DFT results

- diamond-cubic germanium (Fd-3m), F–O defect pair (F_i–O_i), at the measured lattice, charge +1, atom: F with 2 Ge at 1.88 to 1.99 Å, part of the defect: r2SCAN ground-state Bader charge of F -0.75 e
- gaseous Ru(dmbd)(CO)3, name: tricarbonyl(2,3-dimethylbutadiene)ruthenium: ωB97X-D3(BJ) stockholder (Hirshfeld) charge on Ru 0.29 e, Hirshfeld charge on the 2,3-dimethylbutadiene ligand -0.13 e, sum of the C and O Hirshfeld charges in each carbonyl ligand -0.05 e
- monoclinic Ga2O3 (gallium oxide) (C2/m), shear displacement by [010] across the (100) plane, interplanar spacing at the slip plane 1.82 Å, lattice parameters b < c < a: PBEsol on r²SCAN geometries (remark: not checked against measurements) γ_usf with in-plane atomic positions held fixed and relaxation along the plane normal 1362 mJ/m²
- otherwise clean pseudomorphic Si0.5Ge0.5(001)-2×1 on Si (−2.0% in-plane strain), reaction SiH2CH3* → SiH2* + CH3* (decomposition of an adsorbed fragment; the group's CH3 moves to a surface Si atom that is three or more bonds from its site, and its Si atom bonds to a surface Ge atom that is two bonds from its site) at the two atoms of one dimer (Si-SiH2CH3 and Si-H), 2.36 nm² surface cell: transition-state theory on rev-vdW-DF2//r²SCAN+rVV10 (remark: r2SCAN+rVV10 missed its lab check on barriers; a state with two lone dangling bonds may have a lower, spin-polarized form; one random arrangement of the alloy) decadic logarithm of the kinetic constant in 1/s from the starting configuration of the reaction path at 400 °C 3.0, decadic logarithm of the kinetic constant in 1/s from the starting configuration of the reaction path at 600 °C 5.1, decadic logarithm of the kinetic constant in 1/s from the starting configuration of the reaction path at 800 °C 6.4, decadic logarithm of the kinetic constant in 1/s from the starting configuration of the reaction path at 1000 °C 7.3